DFT results

Compound, Space group, Theory, Result
Cu3 Sb1, Fm3̄m, r²SCAN+rVV10, calculated density 8.96 g/cc; decomposition energy (negative if stable) 203 meV per atom; crystal binding energy relative to isolated atoms 3.58 eV atom⁻¹; electronic DOS g(E_F) 0.26 per eV per atom
O2 Te1 Y2, I4/mmm, r²SCAN+rVV10, magnetic moment per atom 0.00 Bohr magnetons per atom